| compound | symmetry | system | theory | remark | surface energy γ [J/m²] |
|---|---|---|---|---|---|
| hexagonal Ti5Si3 | - | (0001) surface | r²SCAN | - | 2.15 |
| La12Ni6Pb | #204 | (110) surface, no spin | r²SCAN | - | 0.84 |
| MnAu | #123 | (110) surface | r²SCAN | - | 1.17 |
| Pd6Au5Ge | #71 | (114) surface | r²SCAN | - | 1.36 |
| Li3SbO4 | #13 | (011) surface | r²SCAN | - | 0.99 |
| CdIn2GeN4 | I-42m | (001) surface | r2SCAN+rVV10 | may be polar | 1.68 |
| CdAsP | #5 | (11-2) surface | r2SCAN+rVV10 | - | 0.73 |
| Zn2Sn2As3P | #5 | (210) surface | r2SCAN+rVV10 | - | 0.88 |
| Cu2HgSiSeS3 | #8 | (110) surface | r²SCAN | - | 0.42 |
| MgAl10O16 | #160 | (11-20) surface | r2SCAN+rVV10 | - | 2.23 |
| SiTe | #63 | (001) surface | r2SCAN+rVV10 | - | 0.13 |
| cubic CsCaCl3 | - | (110) surface | r2SCAN+rVV10 | - | 0.42 |
| MgCoNi | Amm2 | (101) surface | r²SCAN | - | 1.76 |
| RbLiO | #62 | (102) surface | r²SCAN | - | 0.42 |
| Sc2TeSe2 | #71 | (010) surface | r²SCAN | - | 0.35 |
| ScNi4As2 | #136 | (201) surface, no spin | r²SCAN | - | 1.57 |
| spinel CdAl2O4 | #227 | (311) surface | r²SCAN | may be polar | 1.47 |
| Ag2InAlTe4 | I-4 | (211) surface | r2SCAN+rVV10 | - | 0.51 |
| Sn3Ge | P-4m2 | (111) surface | r²SCAN | - | 0.72 |
| Ta3Sn | Pm-3n | (210) surface | r²SCAN | - | 2.24 |
| RbNaPbO3 | #63 | (110) surface | r2SCAN+rVV10 | - | 0.53 |
| Sr3Ni2H9 | P-3m1 | (10-11) surface | r²SCAN | - | 0.61 |
| Pb3CdSe4 | #221 | (310) surface | r2SCAN+rVV10 | - | 0.40 |
| zinc-blende CdSe | F-43m | (331) surface | r2SCAN+rVV10 | may be polar | 0.64 |
| ReN2 | #14 | (021) surface | r²SCAN | - | 1.74 |
| ScAuGe | #186 | (10-12) surface | r²SCAN | - | 1.26 |
| Ca6Zn2N | #225 | (111) surface | r²SCAN | - | 0.61 |
| chalcopyrite ZnSnAs2 | I-42d | (110) surface | r²SCAN | - | 0.67 |
| Ta4NiGa | #124 | (110) surface, no spin | r²SCAN | - | 3.04 |
| CePd2Sn2 | #11 | (101) surface | r²SCAN | - | 1.10 |
| Li2Mg3Si2 | R3m | (11-20) surface | r²SCAN | - | 0.84 |
| CaTh3N4 | Pm-3m | (110) surface | r2SCAN+rVV10 | - | 1.67 |